m-HfO$_{2}$, oxygen-site fluorine, threefold O site, charge -1 by DFT (PBEsol) (remark: sensitive to a small gap between the defect's levels) -> bond-stretching force constant k between F and its nearest Hf neighbor 3.4 eV/Å², bond-stretching force constant between fluorine and its 2nd closest hafnium atom 2.7 eV/Å², k$_{stretch}$(F–Hf) for the 3rd nearest Hf 0.9 eV/Å², bond-stretching force constant k between F and its nearest O neighbor 3.5 eV/Å², bond-stretching force constant between fluorine and its 2nd closest oxygen atom 3.3 eV/Å²